First-principles data

Q: What does HSE06 + SOC give for mobile electrons in perovskite strontium hafnium sulfide?
A: The Seebeck coefficient at 900 K (doping 1e+18 per cm³) is -688 μV/K, the Seebeck coefficient at 900 K (doping 1e+19 per cm³) is -490 μV/K, the Seebeck coefficient at 900 K (doping 1e+20 per cm³) is -295 μV/K and the Seebeck coefficient at 900 K (doping 1e+21 per cm³) is -115 μV/K.

Q: What does r2SCAN + SOC give for valence-band holes in Hg₃MgTe₄ [P4̄3m, #215] (remark: The undoped crystal's own electrons and holes change the coefficient by 10 μV/K or more up to 10¹⁸ per cm³ at 300 K, up to 10¹⁹ at 600 K and up to 10¹⁹ at 900 K, and the second set's often at heavier doping and lower temperature too. Those values, of which some even have their sign reversed, hang on the gap, and on giving electrons and holes the same relaxation time. r2SCAN usually makes a gap too narrow. HSE06 gives these bands a gap of 0.48 eV)?
A: The Seebeck coefficient at 900 K (doping 1e+18 per cm³) is -80 μV/K, the Seebeck coefficient at 900 K (doping 1e+19 per cm³) is 106 μV/K, the Seebeck coefficient at 900 K (doping 1e+20 per cm³) is 224 μV/K and the Seebeck coefficient at 900 K (doping 1e+21 per cm³) is 93 μV/K.

Q: What does r2SCAN+rVV10 give for BiK₃Te₃ [P2₁3, #198] (at 300 K)?
A: The lattice thermal conductivity is 0.33 W/(m K), the isotopically pure lattice thermal conductivity is 0.33 W/(m K), the lattice thermal conductivity in 100 nm grains is 0.29 W/(m K), the lattice thermal diffusivity is 0.32 mm²/s, the isochoric heat capacity is 1.05 MJ/(m³ K) and the heat capacity weighted anharmonic linewidth percent of frequency is 4.6.

Task: estimate the r2SCAN+U result for alluaudite-type H₂Mn₃NaO₁₂P₃ (remark: without LO-TO splitting).
Answer: highest zone-center phonon frequency 2409 cm⁻¹

Task: estimate the r2SCAN + SOC result for mobile electrons in InLa₂O₆Y [P2₁/c, #14].
Answer: highest power factor over relaxation time (300 K) 3.0 ×10¹⁰ W/(m K² s), highest power factor over relaxation time (600 K) 7.1 ×10¹⁰ W/(m K² s) and highest power factor over relaxation time (900 K) 9.8 ×10¹⁰ W/(m K² s)

Task: estimate the r2SCAN + SOC result for osmium disilicide [C2/m, #12] (remark: The undoped crystal's own electrons and holes change the coefficient by 10 μV/K or more up to 10²⁰ per cm³ at 300 K, up to 10²⁰ at 600 K and up to 10²¹ at 900 K, and the second set's often at heavier doping and lower temperature too. Those values hang on the overlap, and on giving electrons and holes the same relaxation time. HSE06 gives these bands a gap of 0.24 eV).
Answer: undoped Seebeck coefficient (300 K) 42 μV/K, undoped Seebeck coefficient (600 K) 42 μV/K and undoped Seebeck coefficient (900 K) 39 μV/K

Q: What does r²SCAN give for B₂Dy₃Ni₁₃ [P6/mmm, #191]?
A: The mean phonon frequency (Dy) is 103 cm-1, the mean phonon frequency (Ni) is 200 cm-1 and the mean phonon frequency (B) is 527 cm-1.

Q: What does r²SCAN give for Sr2Sn [Pnma] (at 600 K)?
A: The lattice thermal conductivity is 0.59 W/(m K), the isotopically pure lattice thermal conductivity is 0.59 W/(m K), the lattice thermal conductivity in 100 nm grains is 0.53 W/(m K), the lattice thermal diffusivity is 0.55 mm²/s, the isochoric heat capacity is 1.08 MJ/(m³ K) and the heat capacity weighted anharmonic linewidth percent of frequency is 4.6.

Q: What does r2SCAN+rVV10 give for AlLa₃Te₆ [Cmc2₁, #36] (remark: without LO-TO splitting)?
A: The highest zone-center phonon frequency is 322 cm⁻¹.

Q: What does r2SCAN + SOC give for holes in alpha-quartz SiO2 [P3221]?
A: The highest power factor over relaxation time (300 K) is 27 ×10¹⁰ W/(m K² s), the highest power factor over relaxation time (600 K) is 31 ×10¹⁰ W/(m K² s) and the highest power factor over relaxation time (900 K) is 32 ×10¹⁰ W/(m K² s).

Task: estimate the r2SCAN+rVV10 result for Ba2ZnSb2 [Cmc21] (at 300 K).
Answer: frequency below which heat is carried in 100 nm grains (50%) 34 cm-1 and frequency below which heat is carried in 100 nm grains (90%) 93 cm-1

Q: What does r2SCAN + SOC give for stannum indium sulfide [R3m, #160] (remark: The undoped crystal's own electrons and holes change the coefficient by 10 μV/K or more up to 10¹⁸ per cm³ at 600 K and up to 10¹⁹ at 900 K, and the second set's often at heavier doping and lower temperature too. Those values, of which some even have their sign reversed, hang on the gap, and on giving electrons and holes the same relaxation time. r2SCAN usually makes a gap too narrow. HSE06 gives these bands a gap of 1.26 eV)?
A: The undoped carriers of each sign (600 K) is 5.7e+16 per cm³ and the undoped carriers of each sign (900 K) is 1.2e+18 per cm³.

Task: estimate the r2SCAN+rVV10 result for BBa₃PS₇ [Pnma, #62].
Answer: mean phonon frequency (Ba) 81 cm-1, mean phonon frequency (B) 629 cm-1, mean phonon frequency (P) 416 cm-1 and mean phonon frequency (S) 230 cm-1

Task: estimate the r2SCAN+U result for LiMn3(HSeO3)6(SeO3)2 [R-3].
Answer: rms displacement along one axis at 0 K (Li) 0.096 Å, rms displacement along one axis at 0 K (Mn) 0.042 Å, rms displacement along one axis at 0 K (H) 0.129 Å, rms displacement along one axis at 0 K (Se) 0.043 Å and rms displacement along one axis at 0 K (O) 0.066 Å

Q: What does r2SCAN+U give for Mg2FeO4 [Cmmm]?
A: The calculated least direct gap is 1.83 eV.

Task: estimate the HSE06 + SOC result for holes in InAl2N3 [Cc].
Answer: Seebeck coefficient at 300 K (doping 1e+18 per cm³) 654 μV/K, Seebeck coefficient at 300 K (doping 1e+19 per cm³) 456 μV/K, Seebeck coefficient at 300 K (doping 1e+20 per cm³) 263 μV/K and Seebeck coefficient at 300 K (doping 1e+21 per cm³) 97 μV/K